PtTiS4 (P-3m1) by HSE06 hybrid DFT -> calculated minimum direct energy gap 1.17 eV
Sr<sub>3</sub>SiO<sub>5</sub> (strontium oxyorthosilicate) (P4/ncc, No. 130) by r2SCAN meta-GGA -> calculated minimum direct energy gap 4.67 eV
Nb<sub>2</sub>TeSI<sub>2</sub> (Imm2, No. 44), gap: G0W0, wavelength: 1064, thickness: 500 by an independent-particle absorption spectrum (r²SCAN+rVV10, shifted to G0W0's gap) -> calculated absorption onset relative to the band gap 0.05 eV, polarization anisotropy of the absorption onset 0.28 eV
Zr3Ru (P4/mmm) by PBEsol with the coupling to phonons -> electronic heat capacity coefficient γ<sub>el</sub> 12.30 mJ/(mol K²)
BiGaO<sub>3</sub> (Cm, No. 8) by DD-r²SCANH with spin-orbit coupling -> E<sub>g</sub>^dir − E<sub>g</sub> (DD-r2SCANH) 0.75 eV
CsPd<sub>5</sub>SbS<sub>2</sub> (P4/mmm, No. 123) by DFT (PBEsol) -> average volume per atom 19.4 Å³ per atom
Cs<sub>4</sub>Au<sub>5</sub> (P-3m1, No. 164) by a learned potential, which relaxed it where DFT didn't -> volume of the structure optimised with an ML potential alone 41.76 Å³ per atom, formation energy after relaxation with a machine-learned potential only -0.113 eV per atom, distance to the convex hull for the structure optimised solely with a machine-learnt potential 77 meV/atom
SrLaNi4As2P2 (P4/mmm) by r2SCAN meta-GGA -> K<sub>0</sub> 77 GPa
Li<sub>4</sub>SeBr<sub>2</sub> (R3m, No. 160) by r²SCAN+D4 -> wavenumber of the softest optical phonon 30 cm⁻¹, maximum zone-center phonon frequency with LO-TO splitting 419 cm⁻¹, combined spectral width of the hyperbolic regions 126 cm⁻¹, lowest IR-active phonon frequency 30 cm⁻¹
NiPd<sub>2</sub>Te<sub>2</sub> (Ibam, No. 72) by r2SCAN meta-GGA -> formation enthalpy -0.30 eV per atom
Cs3TlF6 (P21/c) by r2SCAN meta-GGA -> density 5.05 g cm⁻³, energy relative to competing phases -15 meV/atom, energy of cohesion 3.59 eV per atom
Nb<sub>4</sub>CuGe (I422, No. 97) by r2SCAN meta-GGA -> density 8.51 g cm⁻³, energy of cohesion 5.83 eV per atom, density of states at the Fermi energy 0.602 per eV per atom
TiAl3-type TaPt<sub>3</sub> by r2SCAN meta-GGA -> calculated band gap E<sub>g</sub> 0.00 eV
Na<sub>2</sub>Tl<sub>2</sub>SiSe<sub>4</sub> (P2<sub>1</sub>, No. 4) by r²SCAN+rVV10 -> mean refractive index change per unit pressure 64.34 10⁻³ per GPa, maximum acousto-optic figure of merit M<sub>2</sub> for longitudinal waves 246.38 10⁻¹⁵ s³/kg, highest value of the Brillouin figure n⁷p²/(ρv) 2336 10⁻⁹ m² s/kg
Ti<sub>2</sub>CdC MAX phase by DFT (PBEsol) -> ρ(300 K) 17.7 uOhm cm
KCuCO<sub>3</sub> (P2<sub>1</sub>/m, No. 11) by r²SCAN+rVV10 -> average volume per atom 13.4 Å³ per atom
Tb<sub>2</sub>Rh<sub>2</sub>In (Immm, No. 71) by a learned potential, quasi-harmonic to first order, on a structure that the potential relaxed and DFT didn't -> axial thermal expansivity (1/c)(dc/dT) at 300 K from an ML potential 16.9 ×10⁻⁶ K⁻¹
elpasolite Cs2NaLaCl6 (Fm-3m) by r²SCAN+rVV10 -> average volume per atom 32.3 Å³ per atom
ReCuAl (P4/nmm, No. 129), wavelength: 633, thickness: 10 by r²SCAN+rVV10 -> minimum principal-axis plasma energy ħω_p,min 1.67 eV, reflectance at 633 nm 40 %, Q<sub>LSP</sub> (−ε′/ε″) at 633 nm 0.00, perceptual lightness L* 73, redness (a*) -2, b* -8
NaBi(CO<sub>3</sub>)<sub>2</sub> (R-3, No. 148) by DD-r²SCANH with spin-orbit coupling -> E<sub>g</sub>^dir − E<sub>g</sub> (DD-r2SCANH) 0.12 eV
MgPd<sub>2</sub>In<sub>2</sub> (P-3m1, No. 164) by r2SCAN meta-GGA -> density 8.03 g cm⁻³, energy relative to competing phases -23 meV/atom, energy of cohesion 3.56 eV per atom, density of states at the Fermi energy 0.33 per eV per atom
TeI (tellurium(I) iodide) (C2/m, No. 12) by HSE06 hybrid DFT -> calculated band gap E<sub>g</sub> 0.87 eV [observed: band gap 0.78 eV (β, single crystal, thermal gap from conductivity, electrical conductivity vs temperature)]
K<sub>2</sub>CdSn (Cmcm, No. 63), temperature: 300, doping: 20 by r²SCAN's bands with HSE06's correction to the gap (without spin-orbit coupling) -> calculated bandgap used in the calculation (negative if the bands overlap) 0.27 eV
C49 TiSi2 (Cmcm) by phonons alone in PBEsol, at 300 K -> electron mean free path at 300 K 14.6 nm
KSrSb<sub>2</sub>O<sub>6</sub> (Fm-3m, No. 225) by r2SCAN meta-GGA -> density 5.73 g cm⁻³, energy relative to competing phases 101 meV/atom, energy of cohesion 4.44 eV per atom, density of states at the Fermi energy 0.07 per eV per atom
Lu<sub>3</sub>YB<sub>4</sub> (R-3m, No. 166) by r2SCAN meta-GGA -> average volume per atom 15.6 Å³ per atom
Cs<sub>2</sub>TeI<sub>4</sub> (P4/mmm, No. 123), gap: HSE06, wavelength: 589, thickness: 500 by r²SCAN+rVV10 with independent particles and HSE06's gap, at long wavelengths -> independent-particle refractive index in the long-wavelength limit 2.10, zero-frequency birefringence at the independent-particle level 0.532
ZnGaBiTe (R3m, No. 160), temperature: 300, grain: 50 by Boltzmann equation in PET-MAD (on a structure that the potential relaxed and DFT didn't) -> isotropic average of the lattice thermal conductivity κ<sub>l</sub> at 300 K from MLP-based BTE calculations 13.00 W/m·K, lattice thermal conductivity along the most conductive direction at 300 K from the Boltzmann transport equation with a machine-learned potential 13.50 W/m·K, lowest directional lattice thermal conductivity at 300 K from the Boltzmann transport equation with a machine-learning interatomic potential 12.1 W/m·K, anisotropy factor κ<sub>lat</sub>(max)/κ<sub>lat</sub>(min) at T = 300 K from the BTE with MLIP force constants 1.12, average lattice thermal conductivity without isotope scattering at 300 K from the Boltzmann transport equation with a machine-learned interatomic potential 13.30 W/m·K, average fractional linewidth Γ/ω at T = 300 K from the phonon BTE with an ML potential 0.8 %
Cs<sub>2</sub>HgPdBr<sub>6</sub> (I4/mmm, No. 139) by rev-vdW-DF2 -> average volume per atom 33.6 Å³ per atom
RbInTe<sub>2</sub> (I4/mcm, No. 140) by r²SCAN+rVV10 -> total (electronic + ionic) dielectric constant 9.5
Na<sub>3</sub>Sm<sub>2</sub>(BO<sub>3</sub>)<sub>3</sub> (Ima2, No. 46) by r2SCAN meta-GGA -> total (electronic + ionic) dielectric constant 13.8
Cd<sub>2</sub>IBr (P3m1, No. 156) by r2SCAN meta-GGA -> formation enthalpy -0.63 eV per atom